Computed values

HSE06 gives the C–Ti complex (C$_\text{O}$–Ti$_\text{Hf}$) in polar orthorhombic HfO$_2$ (Pca2$_1$) (charge +1, spin 1/2, on the O site with 3 Hf at a mean 2.10 Å, about C1 symmetry, nucleus: C with 1 O at 1.41 Å, 1 Ti at 1.94 Å and 1 Hf at 2.28 Å, part of the defect and with the most spin) (remark: this charge is never the stable one; the electron may be partly the host's own) an isotropic ¹³C hyperfine coupling a of 60.7 MHz, an axial ¹³C hyperfine coupling b (A∥ = a + 2b) of 55.4 MHz, a net spin on the atom (in its Voronoi cell) of 0.631 electrons, a net s spin on the atom (in its PAW sphere) of 0.019 electrons and a net p spin on the atom (in its PAW sphere) of 0.311 electrons.
PBEsol on HSE06 geometries predicts that a substitutional Ni impurity in diamond (C) (charge +1, spin 1/2, about C2v symmetry, nucleus: C with 3 C at 1.47 to 1.52 Å and 1 Ni at 1.75 Å, 1.75 Å from the atom with the most spin, mean of 2 alike) has an isotropic ¹³C hyperfine coupling a of 21.5 MHz, an axial ¹³C hyperfine coupling b (A∥ = a + 2b) of 24.8 MHz and a net spin on the atom (in its Voronoi cell) of 0.194 electrons.
DD-PBE0 on HSE06 geometries gives a Se substitutional on C in 4H-SiC (P6$_3$mc) (4H polytype, charge +1, spin 1/2, on the hexagonal site of C, about Cs symmetry, nucleus: C with 4 Si at 1.85 to 1.89 Å, 4.4 Å from the atom with the most spin, mean of 3 alike) an isotropic ¹³C hyperfine coupling a of 21.2 MHz, an axial ¹³C hyperfine coupling b (A∥ = a + 2b) of 0.92 MHz and a net spin on the atom (in its Voronoi cell) of 0.011 electrons.